Calculated properties

formula, case, method, remark, r(Ir···O) of the scissile bond in the transition structure [Å], TS imaginary mode frequency with a frozen slab (absolute value) [cm-1], net charge on the adsorbate at the saddle point (Bader partitioning) [e], E_ZPE(TS) − E_ZPE(IS) [eV]
transfer of one acetylacetonate ligand from adsorbed Ir(acac)3 to the Ir(100) surface to leave adsorbed Ir(acac)2, acac: acetylacetonate, rev-vdW-DF2, DFT didn't follow the whole path, 2.07, 75, -0.62, -0.06